Calculated properties

CaIr2Ta (space group P4/mmm) was studied in r²SCAN, where its average interband ε₂ between 800 and 2500 nm equals 29.
Al3Ta2Zn3 (space group Pmmm) was studied in r²SCAN, where its average interband ε₂ between 800 and 2500 nm equals 19.
Within r²SCAN, ZrTiRu (space group Imma) is found to have an average interband ε₂ between 800 and 2500 nm of 51.
V5WRu2 (space group I4/mmm) was studied in r²SCAN, where its average interband ε₂ between 800 and 2500 nm equals 51.
Within r²SCAN, AlPt4Si3Zr2 (space group P-4m2) is found to have an average interband ε₂ between 800 and 2500 nm of 29.
Y2CuB2 (space group Cmmm) was studied in r²SCAN, where its average interband ε₂ between 800 and 2500 nm equals 17.
Within r²SCAN, BiMg2Pd9 (space group P4/mmm) is found to have an average interband ε₂ between 800 and 2500 nm of 46.
Within r²SCAN, Au3Cu8Hf (space group R3m) is found to have an average interband ε₂ between 800 and 2500 nm of 61.
Within r2SCAN+rVV10, La4BiSb2Te (space group P2/m) is found to have an average interband ε₂ between 800 and 2500 nm of 1.8.
Within r²SCAN, AlCuGaV (space group Pmmm) is found to have an average interband ε₂ between 800 and 2500 nm of 15.
Within r²SCAN, Cr2V5W5 (space group C2/m) is found to have an average interband ε₂ between 800 and 2500 nm of 45.
Within r²SCAN, MgAu2ZnGa (space group P3m1) is found to have an average interband ε₂ between 800 and 2500 nm of 14.
P6Ta5Ti5 (space group Amm2) was studied in r²SCAN, where its average interband ε₂ between 800 and 2500 nm equals 50.
CRu2Sn2Y2 (space group C2/m) was studied in r²SCAN, where its average interband ε₂ between 800 and 2500 nm equals 25.
Within r²SCAN, Sc2HfRh3Si3 (space group Amm2) is found to have an average interband ε₂ between 800 and 2500 nm of 23.
AgFePd6 (space group P4/mmm) was studied in r²SCAN, where its average interband ε₂ between 800 and 2500 nm equals 42.